DFT results

1. film of nickel titanate (0001) on aluminum antimonide (111)B: r2SCAN+rVV10 work of separation 1.67 J/m², shortest distance across 1.80 Å, interface dipole -0.914 eV
2. zirconium oxysulfide (110)/RbLuO2(0001): r2SCAN+rVV10 with HSE06 band edges valence offset (film less substrate) -2.36 eV, conduction offset (film less substrate) -4.04 eV
3. film of strontium metaniobate (010) on c-BN(110): r2SCAN+rVV10 work of separation 1.35 J/m², shortest distance across 1.46 Å, interface dipole -1.85 eV
4. BaLa on amorphous Al2O3: r2SCAN (remark: a learned potential made the glass) work function of the parted electrode 2.26 eV
5. P213 CoSi(100) on P63mc CdS(11-20): r2SCAN+rVV10 with HSE06 band edges (remark: this method failed a lab check: a barrier's change between two metals on one substrate) electron barrier 0.299 eV, hole barrier 1.89 eV
6. Pbam PbZrO3(100) on Pnma LaScO3(001): r2SCAN+rVV10 with HSE06 band edges valence offset (film less substrate) 1.91 eV, conduction offset (film less substrate) -0.399 eV
7. lanthanum oxyorthosilicate (100) (X1 oxyorthosilicate structure)–titanium nitride (001) interface: r2SCAN+rVV10 with HSE06 band edges electron barrier 1.75 eV
8. film of titanium disilicide (010) (Cmcm) on AgScO2(01-12): r2SCAN+rVV10 with HSE06 band edges (remark: this method failed a lab check: a barrier's change between two metals on one substrate) electron barrier 0.904 eV, hole barrier 2.62 eV
9. film of bismuth(01-12) on phosphorus(010): r2SCAN+rVV10 (remark: this method failed a lab check: work of separation) work of separation 0.448 J/m²
10. copper indium diselenide (110)/InGaAs2(100) [zincblende (110)]: r2SCAN+rVV10 with HSE06 band edges valence offset (film less substrate) -0.309 eV, conduction offset (film less substrate) -0.126 eV
11. SrFI on BiITe: r2SCAN+rVV10 binding energy 9.45 meV/Å², spacing 3.82 Å, interface dipole -0.0615 eV
12. Ca2SF2 [No. 164]: HSE06 calculated band gap 4.8 eV
13. P-4m2 InGaP2(100) [zincblende (110)] on I41/amd CaCrO4(101): r2SCAN+rVV10 work of separation 0.609 J/m², shortest distance across 2.30 Å, interface dipole 1.53 eV
14. film of ditungsten boride (001) on aluminum phosphide (100): r2SCAN+rVV10 with HSE06 band edges (remark: this method failed a lab check: a barrier's change between two metals on one substrate) electron barrier 0.934 eV, hole barrier 1.33 eV
15. Al2Cu4Y [No. 139]: r2SCAN net magnetic moment 0.0 μB/atom
16. Fm-3m ScSb(100) on I4/mmm Ca4P2O(001): r2SCAN+rVV10 with HSE06 band edges (remark: this method failed a lab check: a barrier's change between two metals on one substrate) electron barrier 1.24 eV, hole barrier 0.796 eV